[optB88-vdW] TiNbSe3S3 (Pm): calculated energy band gap = 0.0 eV
[PBEsol] Ba2Nb2O7 (Ima2): density = 5.85 g/cm3
[r2SCAN+rVV10] Ba3AsBr3 (Pm-3m): density = 4.25 g/cm3, E_hull (compound itself excluded from the hull) = 48 meV per atom, cohesion energy = 4.16 eV/atom
[r2SCAN+rVV10] CaIr2Si2 (I4/mmm): photon-energy span of the hyperbolic band = 0.00 eV, CIELAB chroma C*ab = 7, CIELAB L* = 73, color coordinate a* = -2, colour coordinate b* = 7, minimum plasma frequency over polarization directions = 4.24 eV
[HSE06] TlLaO2 (R-3m): ΔEf = -2.3 eV/atom
[r2SCAN, of the electrons alone, at long wavelengths] NaSrAs (Pnma): refractive index anisotropy (Δn) = 0.046, optical refractive index = 2.696
[PET-OMAD, harmonic (on a structure that the potential relaxed and DFT didn't)] YCuSe2 (P3m1), element: Cu: lowest zone-center optical phonon frequency (MLIP, imaginary shown as negative) = 86 cm^-1, MLIP highest zone-center phonon frequency without the non-analytical correction = 221 cm^-1, minimum phonon frequency over cell-doubling q-points with a machine-learned interatomic potential (negative values denote imaginary frequencies) = 35 cm^-1, frequency of the most unstable phonon mode with a machine-learned interatomic potential (negative, or 0 if all modes are stable) = 0 cm^-1, maximum phonon frequency (machine-learning potential) = 244 cm^-1, average vibrational frequency calculated with a machine-learned force field = 139 cm^-1
[r2SCAN+rVV10] KPt2As2 (C2/m): solar-weighted absorptance of a planar surface = 56 %, ratio of the second-largest to the largest principal plasma energy = 0.66, average 400–700 nm optical absorption per particle volume for a small spherical nanoparticle in water = 17.1 μm² per μm³
[r2SCAN] KBiOCl2 (Cmcm): ΔEf = -1.4 eV/atom
[r2SCAN, from the optical spectrum] double perovskite Sr2CrMoO6 (Fm-3m): Drude plasma energy ħω_p = 2.63 eV
[r2SCAN+rVV10, from the optical spectrum] TaTe3 (P21/m): Drude plasma energy ħω_p = 3.38 eV
[PBEsol] B2 ScIr (Pm-3m): electrical resistivity of a square nanowire 8 nm wide at 300 K (with SOC) = 30.9 micro-ohm cm
[r2SCAN] PdTi3S6 (P31m): volume = 19 Å³ per atom
[r2SCAN] CsTaS3 (P6_3/mmc): volume = 28 Å³ per atom
[r2SCAN] Nd2V2O4(SeO3)4·H2O (C2/c) (remark: without LO-TO splitting): highest optical phonon frequency at Γ = 3756 cm^-1
[PBEsol] ThIrSn (P-62m): electrical resistivity of a square nanowire 8 nm wide at 300 K = 48.5 micro-ohm cm
[r2SCAN] Ba2BiSbO6 (C2/m): static dielectric constant ε0 = 30
[r2SCAN] AgNO3·H2O (C2): density = 3.50 g/cm3, E_hull (compound itself excluded from the hull) = 15 meV per atom, cohesion energy = 3.53 eV/atom
[anisotropic Eliashberg theory in PBEsol] PdAg3 (I4/mmm): critical temperature within the anisotropic Migdal–Eliashberg formalism = 0.0 K
[r2SCAN] Na2ThF6 (P321): ΔEf = -3.8 eV/atom
[r2SCAN+rVV10] WTeBr4 (Cc): calculated energy band gap = 0.9 eV
[Boltzmann equation in r2SCAN] PbAlO(BO3) (Pnma), temperature: 300: average κL at 300 K (BTE, r2SCAN) = 5.10 W/(m K), lowest principal lattice thermal conductivity at 300 K from the phonon Boltzmann equation with r2SCAN force constants = 4.29 W/(m K), ratio of maximum to minimum directional lattice thermal conductivity at 300 K from the Boltzmann transport equation with the r2SCAN functional = 1.50, mean phonon Γ/ω (r2SCAN, 300 K) = 1.7 %, relative coherence contribution to the lattice thermal conductivity at 300 K (r2SCAN) = 8 %
[the Wannier-Mott model (on r2SCAN's masses and permittivity)] Li2Ba4Cd3As6 (Cmcm): Wannier-Mott exciton radius = 24.3 Å, exciton binding energy in the hydrogenic Wannier model = 0.028 eV
[vdW-DF-cx] HgZnI4 (I-4): net spin moment = 0.0 μ_B/atom
[PBEsol] CsCl-type LiPd: electrical resistivity of a square nanowire 8 nm wide at 300 K = 12.5 micro-ohm cm
[r2SCAN] SrCO3 (R3m): static dielectric constant ε0 = 8; vs experiment: SrCO3 (strontianite, Pnma): static permittivity 8.85 (at 1 MHz)
[r2SCAN] Sc2NbMoC4 (R-3m): volume = 11 Å³ per atom
[r2SCAN+rVV10] LiBeB3N4 (P63/mmc): calculated minimum vertical gap between the valence and conduction bands = 4.47 eV
[r2SCAN+rVV10 with independent particles and HSE06's gap, where absorption reaches 1 per μm] WZ InP: absorption onset (α = 1 μm⁻¹) = 1.57 eV
[PBEsol] ZrRuBi (F-43m): ρ(300 K) = 55 micro-ohm cm
[r2SCAN] Li2HfN2 (P-3m1): density = 7.41 g/cm3, E_hull (compound itself excluded from the hull) = -111 meV per atom, cohesion energy = 5.18 eV/atom
[r2SCAN+D4] YSeCl (Pmmn) (remark: without LO-TO splitting): highest optical phonon frequency at Γ = 261 cm^-1